Calculated properties

When gaseous CCl2I2⁺ (doublet, rearranged, cation of: dichlorodiiodomethane) is calculated with ωB97X-D3(BJ), the Hirshfeld charge on the C atom is -0.02 e, the Hirshfeld charge on each Cl atom is 0.10 e, the Hirshfeld charge on each I atom is 0.41 e, the Hirshfeld spin population on the C atom is 0.03, the Hirshfeld spin population on each Cl atom is 0.00 and the Hirshfeld spin population on each I atom is 0.49. We ran DLPNO-CCSD(T)/CBS//B3LYP-D4 plus ωB97M-V/SMD solvation on the scission of the Si-N bond of Si(OH)3-NH2 (a Si3N4 model cluster) by OH⁻ in aqueous solution (plus 4 explicit H2O, etchant conc. 1 M, proceeding associatively) (remark: this method missed its lab check) and found that its Gibbs energy of the reactant complex relative to the separated reactants (25 °C) is -6.1 kJ/mol, its Gibbs energy of the first transition state relative to the separated reactants (Si-O forms and H transfer, 25 °C) is 43.3 kJ/mol, its Gibbs energy of the first intermediate relative to the separated reactants (adduct, 25 °C) is 10.0 kJ/mol, its Gibbs energy of the second transition state relative to the separated reactants (H transfer, 25 °C) is 33.6 kJ/mol, its Gibbs energy of the second intermediate relative to the separated reactants (adduct, 25 °C) is 1.3 kJ/mol and its Gibbs energy of the third intermediate relative to the separated reactants (adduct, 25 °C) is -10.3 kJ/mol. We ran LC-ωPBE-D3(BJ)/SMD//B3LYP-D4 on the aqueous Ti(OH)3-OTi(OH)3 + HF reaction (Ti–O cleavage, TiO2 cluster model) (3 extra explicit H2O, [etchant] = 1 M, incoming ligand coordinates to the metal first) (remark: this method missed its lab check; in ωB97M-V/SMD it lies below a neighboring minimum, so is no barrier from that side; includes the metal's uptake of water; the metal may hold too few waters; forms with a further bridge, which can be much lower, were left out) and found that its Gibbs energy of the first transition state relative to the separated reactants (Ti-F forms and H transfer, 25 °C) is 19.0 kJ/mol. We ran RPBE//rev-vdW-DF2 on the H-elimination step cyclo[CH(O)CHCH2CH2CHCH]* → cyclo[CH(O)CHCH2CHCHCH]* + H* on an Ir(111) slab and found that its activation barrier from the adsorbed reactant is 0.36 eV. We ran HSE06 on nitrogen incorporated in place of oxygen in an amorphous oxide of In, Ga and Zn in the atomic ratio 2:1:3 (site: O, original coordination: 2 Zn (1.98, 2.02 Å) + 2 In (2.07, 2.23 Å), Fermi level: CBM, reference states: ½N2 and ½O2) (remark: a learned potential made the glass; not checked against measurements, and a related check on crystals missed; one site in one model) and found that its formation energy (charge +1) is 5.96 eV and its formation energy (charge -1) is 4.06 eV. We ran r²SCAN+rVV10 on Si-doped polar orthorhombic ZrO2 (Pca2₁) with Si on 6.25% of cation sites ((001) film, in-plane biaxial strain -1%, a single quasi-random Zr30Si2O64 configuration) (remark: not checked against measurements) and found that its mean static permittivity (at fixed strain) is 26.0, its static permittivity normal to the film (at fixed strain) is 31.4, its mean optical permittivity is 4.93, its static permittivity along the long axis a (at fixed strain) is 19.3, its static permittivity along b (at fixed strain) is 27.2 and its static permittivity along the polar axis c (at fixed strain) is 31.4. When an O atom (bonded to 3 Al at 1.78 to 1.86 Å; 5.3 Å from the defect's centre; 3.4 Å into the amorphous Al2O3 from the interface at the Ga face (0001) of Al0.25Ga0.75N) at an O vacancy (charge 0; 4.8 Å into the amorphous Al2O3 from the interface at the Ga face (0001) of Al0.25Ga0.75N) in a stack of Al0.25Ga0.75N(0001) with an overlayer of Al2O3 is calculated with HSE06 ΔSCF (remark: atoms' shifts narrowly missed their lab check; one small model of the interface; the glass has partly ordered; atoms move off their sites), the core-level O 1s binding-energy shift (relative to the same atom without the defect) is 0.17 eV. When C on O's site next to a vacancy of O in α-Al2O3 [R-3c] (charge +2, atom: O with 1 C at 1.75 Å and 4 Al at 1.85 to 2.24 Å, 1.7 Å from the defect) is calculated with HSE06 ΔSCF on r²SCAN geometries (remark: such values missed their lab check), the core-level O 1s binding-energy shift (relative to the perfect crystal) is 1.80 eV. We ran harmonic transition-state theory on rev-vdW-DF2 on BH3* dissociation into BH2* + H* on the Rh(111) surface at an acac coverage of 1.3 nm⁻² (1.57 nm² cell, acac: acetylacetonate) (remark: this method missed its lab check on clean surfaces' barriers) and found that its log10 of the forward rate constant in s⁻¹ (200 °C) is 12.9, its log10 of the forward rate constant in s⁻¹ (300 °C) is 13.1 and its log10 of the forward rate constant in s⁻¹ (400 °C) is 13.1. We ran rev-vdW-DF2 on the reaction CoO(Cp)* → CoO* + (Cp)* on Co(0001) (remark: this method puts whole depositions too far uphill) and found that its reaction energy (each species adsorbed separately) is 0.41 eV. We ran ωB97M-V without VV10//ωB97X-D3(BJ) on gaseous nacnac (name: the neutral radical of the N,N'-dimethyl-2,4-pentanediiminato ligand) (remark: not checked against measurements) and found that its mean static electronic polarizability is 17.1 Å³. When the dissociative attachment process e + CFBrI → F⁻ + CBrI in the gas phase is calculated with PBE0-D3(BJ)//ωB97X-D3(BJ) (remark: not checked against measurements), the thermochemical threshold energy at 0 K is 1.19 eV. We ran r²SCAN+rVV10 on a surface Hf atom (bonded to 6 O and H; 1.9 Å below the adsorbate-free surface's top heavy atom) beside intact adsorbed B2H6 on hydroxylated monoclinic HfO2 (-111) facet with 2.3 terminal OH and 2.3 μ-OH groups per nm² (at a coverage of 0.76/nm²) (remark: at best metastable, as a reacted form is lower) and found that its shortest bond length Hf-O is 2.00 Å, its longest bond length Hf-O is 2.24 Å and its bond length Hf-H is 2.35 Å. We ran HSE06-D3(BJ)//r²SCAN+rVV10 on the etch step (*Si)2(*SiH)SiF + HCl(g) → (*Si)2SiClF + *SiH2 (HCl breaking the Si-Si dimer bond) on Si(100) 2×1 with both atoms of every dimer bearing one H (1.18 nm² slab cell) (remark: not checked against measurements) and found that its adsorption energy before reaction (negative if bound) is -0.25 eV and its reaction energy (from the separated reactants to the product) is -1.06 eV. When the initial complex of MoO2Cl2 with AlH(CH3)2 on the gas-phase ligand-exchange pathway to MoH(O)2Cl + Al(CH3)2Cl (singlet spin state) is calculated with ωB97X-D3(BJ), the entropy at 298 K and 1 bar relative to the separated reactants is -180.6 J/(mol K), the Mo-Al distance (additional bond between the two reactants) is 2.86 Å, the Mo-Al Mayer bond order (additional bond between the two reactants) is 0.19, the O-Al distance (additional bond between the two reactants) is 1.95 Å, the O-Al Mayer bond order (additional bond between the two reactants) is 0.48 and the total Hirshfeld charge on the first reactant's atoms is 0.08 e. We ran PBEsol + Boltzmann transport with a constant relaxation time on L12 TaIr3 [Pm-3m] (r2SCAN structure) (remark: the same calculation in r2SCAN missed its lab check on Hall coefficients for a constant mean free path) and found that its ordinary weak-field Hall coefficient at 295 K (negative if electron-like) is 2.63 ×10⁻¹⁰ m³/C. We ran binary-encounter-Bethe (BEB) theory on Hartree-Fock orbitals with an ωB97M-V threshold on gaseous ZnMe(OtBu) (name: (tert-butoxo)(methyl)zinc) (remark: not checked against measurements) and found that its total electron-impact ionization cross section at 70 eV is 17.6 Å², its total electron-impact ionization cross section at 100 eV is 17.4 Å², its total electron-impact ionization cross section at 200 eV is 14.4 Å², its total electron-impact ionization cross section at 500 eV is 8.82 Å² and its total electron-impact ionization cross section at 1000 eV is 5.49 Å². We ran ωB97M-V//ωB97X-D3(BJ) on the gas-phase dissociation PhCOOH⁻ → C7H5O (SMILES O=[C]c1ccccc1) + OH⁻ (parent molecule: benzoic acid) (remark: not checked against measurements) and found that its dissociation energy at 0 K is 3.12 eV. When gaseous [Mg(NHMe)2]2 is calculated with PBE0-D3(BJ), the shortest Mg-N distance (centre to ligand) is 1.904 Å, the longest Mg-N distance (centre to ligand) is 2.072 Å, the intrinsic atomic orbital charge on the central Mg is 1.57 e, the Bader charge on the central Mg is 1.69 e and the distance between the two central atoms is 2.885 Å. When the reaction WOF4* + H* → WOF3* + HF* on Si-terminated tetragonal WSi2(112) is calculated with harmonic transition-state theory on optB88-vdW//rev-vdW-DF2 (remark: the same calculation in rev-vdW-DF2 missed its lab check on barriers), the log10 of the forward rate constant in s⁻¹ (200 °C, per site at unit coverages) is -3.9, the log10 of the forward rate constant in s⁻¹ (300 °C, per site at unit coverages) is -0.9, the log10 of the forward rate constant in s⁻¹ (400 °C, per site at unit coverages) is 1.1 and the log10 of the backward rate constant in s⁻¹ (300 °C, per site at unit coverages) is -2.7. We ran RPBE on rescaled r²SCAN geometries on a substrate-free layer, 0.91 nm thick, parallel to the (110) plane of MoSi2 [I4/mmm, no. 139] (4-monolayer film, J ∥ [1-1-1], 300 K) (remark: not checked against measurements) and found that its ballistic conductance per width (Fermi level shifted by -0.2 eV) is 6.62 G₀/nm, its ballistic conductance per width (Fermi level shifted by -0.1 eV) is 5.63 G₀/nm, its ballistic conductance per width (Fermi level shifted by +0.1 eV) is 4.43 G₀/nm and its ballistic conductance per width (Fermi level shifted by +0.2 eV) is 5.05 G₀/nm. When O2 adsorbed on the clean Cu(111) surface (adsorbed without dissociation, 1.14/nm²) is calculated with RPBE, the shortest bond from adsorbate O to surface Cu is 1.95 Å. When Si dangling bond with two Si and one O back bonds near the Si(001)/HfSiO4 interface (interface 1 (HfSiO4 on the upper Si(001) face), 0.7 Å into the Si) is calculated with r²SCAN (remark: one site in one model; the same calculation in HSE06 failed its lab check), the effective correlation energy U (charge 0) is 0.75 eV. When the reaction Al(CH3)* + H* → Al* + CH4* on Mo(111) is calculated with RPBE//rev-vdW-DF2 (remark: this method puts whole depositions too far uphill), the reaction energy (each species adsorbed separately) is 0.00 eV. When a surface Ga atom (bonded to 3 O, and to C of the adsorbate; 1.8 Å below the adsorbate-free surface's top heavy atom) beside intact adsorbed C2H4 on InGaZnO4 (amorphous, bare surface) (at a coverage of 0.86/nm²) is calculated with r²SCAN ΔSCF on r²SCAN+rVV10 geometries (remark: its lab check passed, but had no case like this; one small patch, and a learned potential made the glass; a bond of the surface opens), the core-level Ga 2p3/2 binding-energy shift (relative to the substrate's own line) is -0.32 eV, the initial-state part of the Ga 2p3/2 shift (relative to the substrate's own line) is -0.33 eV and the final-state (screening) part of the Ga 2p3/2 shift (relative to the substrate's own line) is 0.01 eV. We ran HISS on a Si DB backed by three Si atoms near the Si(001)/HfO2 interface (0.7 Å into the Si from interface 2, the lower (001) face of Si against HfO2, total charge 0, reaction: Si• + H2O → Si-OH + H) (remark: one path at one site in one model; the molecule starts bonded to another atom; the released atom ends up bonded, not free; an end point may not be fully relaxed; not checked against measurements) and found that its energy of the initial state relative to the neutral dangling bond alone and H2O in the gas is -0.65 eV. When the dissociative (e,2e) reaction of gas-phase GeS leading to S⁺ and atomic Ge is calculated with PBE0-D3(BJ)//ωB97X-D3(BJ) (remark: not checked against measurements; an atom's spin-orbit lowering may be too small), the thermochemical threshold energy at 0 K is 15.96 eV. When the reaction cyclo[C(CH2CH3)(O)CHCHCHCH]* → (EtCp)* + O* on Ni(111) is calculated with RPBE//rev-vdW-DF2, the activation barrier from the adsorbed reactant is 0.44 eV. When SiHCl3 adsorbed on model SiOCH: methylated a-SiO2, 2.8 Si-CH3 nm⁻², 1.4 OH nm⁻² (lateral cell area 1.45 nm², under 10 Pa of gas) is calculated with transition-state theory on optB88-vdW//r²SCAN+rVV10 (remark: not checked against measurements; one patch of a glass that a learned potential made; the slab may have a lower form), the log10 of the equilibrium fractional coverage by the intact molecule, ignoring reactions (250 °C) is -6.4. We ran r²SCAN with a full core hole on an O atom (neighbours In at 2.00 Å (which has 4 O), In at 2.04 Å (5 O)) in a-InGaO (In:Ga = 1:1) (quenched structure 4, no defects, broadening of 1 eV, energy axis shifted so the ZnO peak matches experiment) (remark: such values missed their lab check; a learned potential made the glass) and found that its onset of the O K-edge absorption (where the cross-section reaches 0.25 Mb) is 529.95 eV, its centroid of the O K-edge absorption (over 528 to 548 eV) is 538.27 eV, its peak energy of the O K-edge absorption (1st of 5 peaks) is 532.2 eV, its peak energy of the O K-edge absorption (2nd of 5 peaks) is 534.2 eV, its peak energy of the O K-edge absorption (3rd of 5 peaks) is 536.2 eV and its peak energy of the O K-edge absorption (4th of 5 peaks) is 538.7 eV. We ran ωB97M-V/C-PCM//B3LYP-D4 on the reaction of Si(OH)2(OSiH3)(CH2CH3) with HF in water to give SiF(OH)2(CH2CH3) and SiH3(OH) (un-ionized molecules at 1 M in pure water, without explicit solvation) (remark: checked against only a few measurements) and found that its Gibbs energy of reaction at 25 °C is -28.5 kJ/mol. We ran r²SCAN on interfacial Al in the Ru(0001)/β-Si3N4(0001) coincidence-lattice supercell (areal solute density 1/1.58 nm⁻², commensurate 25:3 surface cells, θ = 30°, ε(Si3N4) = 2.6%, 2.6%) (remark: this method missed its lab check; an idealized interface, with no sites tried inside the Si3N4; may not be fully relaxed) and found that its Rice-Wang change in the work of separation per solute atom (negative if embrittling) (solute on the Ru fracture surface) is -0.18 eV and its change in the work of separation per area (solute on the Ru fracture surface) is -0.02 J/m².